- Sr₃ZnIrO₆ in R3̄c: PBE (remark: doubtful) N(E) within ~0.4 eV of E<sub>F</sub> 0.342 states/eV per atom, spin polarization near the Fermi level -46.29 %
- CuIn<sub>5</sub>O<sub>8</sub> in F-43m, cubic, +1.5% strain applied along the [001] axis: PBEsol+U N(E) within ~0.4 eV of E<sub>F</sub> 0.138 states/eV per atom
- Pd<sub>6</sub>Si<sub>2</sub>Ge in P-62c, hexagonal: PBEsol N(E) within ~0.4 eV of E<sub>F</sub> 0.210 states/eV per atom, ΔE vs. P-6 order 5.159 meV per atom
- TaWMo<sub>2</sub>S<sub>8</sub> in Pmm2, orthorhombic, -0.8% strain applied along the [001] axis: LDA N(E) within ~0.4 eV of E<sub>F</sub> 0.225 states/eV per atom
- Cu<sub>2</sub>SSe in P3m1, trigonal: LDA N(E) within ~0.4 eV of E<sub>F</sub> 0.302 states/eV per atom
- spinel V<sub>3</sub>O<sub>4</sub>: rev-vdW-DF2 N(E) within ~0.4 eV of E<sub>F</sub> 0.874 states/eV per atom, spin polarization near the Fermi level 34.11 %, largest atomic spin magnetic moment 1.589 μ_B
- Ta<sub>4</sub>WS<sub>8</sub> in P-3m1, trigonal: LDA N(E) within ~0.4 eV of E<sub>F</sub> 0.474 states/eV per atom
- Zr<sub>2</sub>CN in P4/mmm, tetragonal: PBEsol N(E) within ~0.4 eV of E<sub>F</sub> 0.257 states/eV per atom
- Au<sub>2</sub>CuSn<sub>3</sub> in P-3m1, trigonal, +0.75% strain applied along the [0001] axis: PBE N(E) within ~0.4 eV of E<sub>F</sub> 0.342 states/eV per atom
- MoCoB in Pnma, orthorhombic, -1% (010) biaxial strain: PBE N(E) within ~0.4 eV of E<sub>F</sub> 0.550 states/eV per atom, E<sub>strain</sub> 3.156 meV per atom, mean in-plane stress (negative in compression) -5.013 GPa
- WRu3O8 in P2/m, +3% biaxial strain in the (001) plane: r²SCAN+rVV10 (remark: doubtful: the average over energy may be far from the value at the Fermi level itself, and can even change the other way) N(E) within ~0.4 eV of E<sub>F</sub> 0.549 states/eV per atom
- HfZrSiGe in Pm, monoclinic: WC N(E) within ~0.4 eV of E<sub>F</sub> 0.338 states/eV per atom
- CdI2-type FeBr2 in P-3m1: LDA (VWN) N(E) within ~0.4 eV of E<sub>F</sub> 1.030 states/eV per atom, largest atomic spin magnetic moment 3.437 μ_B [experiment: ordered moment 4.4 μB (CdI2 type, for Fe, extrapolated to 0 K)]
- SnTe<sub>2</sub> in Pa-3, cubic: rSCAN N(E) within ~0.4 eV of E<sub>F</sub> 0.443 states/eV per atom
- SrMg<sub>2</sub> in I4/mmm, tetragonal: PBE N(E) within ~0.4 eV of E<sub>F</sub> 0.685 states/eV per atom, energy per atom referenced to the P63/mmc structure 85.13 meV per atom
- AuAg9In2 in Cmmm, -0.8% uniaxial strain along [100]: r2SCAN N(E) within ~0.4 eV of E<sub>F</sub> 0.275 states/eV per atom, axial stress under uniaxial loading (tensile positive) -1.041 GPa